DFT results

Compound & System & Method & Remark & Thermodynamically stable charge state for E$_{F}$ at the GaN valence band maximum [e] & Lowest-energy charge state with the Fermi level at the GaN CBM [e] \\
\hline
Si on Ga's site with added H near the interface of pseudomorphic Al0.25Ga0.75N on GaN(0001) & 4.2 Å into the Al0.25Ga0.75N from interface 1, the Ga face, (0001), of GaN against Al0.25Ga0.75N & HISS & one site in one model; shallow levels aren't counted; the passivant doesn't stay bonded at the defect; its depth differs with its charge & 2 & 0.00 \\
N substituting for O near the SiO$_{2}$/GaN interfaces on both polar faces & 2.3 Å deep in a-SiO$_{2}$ on Ga-face GaN (0001), interface 1, 2 Si neighbours & HISS & one site in one model; shallow levels aren't counted & 1 & -1 \\
O vacancy with 2 H atoms added near the interface between Al$_{2}$O$_{3}$ and GaN(0001) & 0.8 Å inside the a-Al$_{2}$O$_{3}$ layer, measured from interface 1 with the Ga-face (0001) of GaN & HISS & one site in one model; shallow levels aren't counted; the passivant doesn't stay bonded at the defect; a nearby site is lower; a lower state of another sort isn't counted & 4 & 0.00 \\
S-substituted two-Si-backed N dangling bond in the interface region of Si$_{3}$N$_{4}$ on polar GaN surfaces & 5.4 Å inside the a-Si$_{3}$N$_{4}$ layer, measured from interface 1 with the Ga-face (0001) of GaN & HISS & one site in one model; shallow levels aren't counted & 1 & 0.00 \\
Ga vacancy near the interface of coherently strained Al$_{0.5}$Ga$_{0.5}$N on GaN(0001) & in GaN, 1.6 Å from interface 2 (GaN (000$\bar{1}$), N face, against Al$_{0.5}$Ga$_{0.5}$N), 4 N neighbours & HSE & one site in one model; shallow levels aren't counted; the defect moves or rebonds away from this site & 4 & -3 \\
interstitial oxygen close to the interface between HfO$_{2}$ and GaN(0001) & 3.5 Å into a-HfO$_{2}$, interface 1 = Ga-face (0001) GaN in contact with HfO$_{2}$, 3 Hf + 1 O bonding in the 0 charge state, 4 Hf bonding in the -2 charge state & r²SCAN & one site in one model; shallow levels aren't counted; includes a wider rearrangement of the stack & 0.00 & -2 \\
an O vacancy with added 2 H near the interface of Al2SiO5 on GaN(0001) & 0.8 Å into the amorphous Al2SiO5 from interface 1, the Ga face, (0001), of GaN against Al2SiO5 & r²SCAN & one site in one model; shallow levels aren't counted; the passivant doesn't stay bonded at the defect; its depth differs with its charge & 4 & 2 \\